monoclinic (P21/c) ZrO2 with Ba on 3.12% of the cation sites and compensating vacancies on 1.56% of the O sites, clamped to the polar phase's (001) plane at +2% biaxial strain, in its own lowest orientation, one quasi-random Zr31BaO63 cell
functional: r2SCAN+rVV10
effective coordination number of Ba: 5.8
mean bond length of Ba: 2.541 Å
effective coordination number of Zr: 6.6
mean bond length of Zr: 2.137 Å
effective coordination number of O: 3.3
mean bond length of O: 2.140 Å

polar orthorhombic (Pca21) Hf0.5Zr0.5O2 with Ba on 3.12% of the cation sites and compensating vacancies on 1.56% of the O sites, (111) film at -1% biaxial strain, one quasi-random Zr16Hf15BaO63 cell
functional: r2SCAN+rVV10
effective coordination number of Ba: 7.0
mean bond length of Ba: 2.588 Å
effective coordination number of Hf: 6.7
mean bond length of Hf: 2.122 Å
effective coordination number of Zr: 6.6
mean bond length of Zr: 2.137 Å

polar orthorhombic (Pca21) HfO2 with Ba on 3.12% of the cation sites and compensating vacancies on 1.56% of the O sites, (111) film at +2% biaxial strain, one quasi-random Hf31BaO63 cell
functional: r2SCAN+rVV10
effective coordination number of Ba: 7.0
mean bond length of Ba: 2.605 Å
effective coordination number of Hf: 6.5
mean bond length of Hf: 2.137 Å
effective coordination number of O: 3.3
mean bond length of O: 2.137 Å